We ran MACE-MPA-0 (machine-learned potential) on epsilon-NbN (starting from the P63/mmc structure) and found that its energy relative to the WC type structure is 89.58 meV/atom.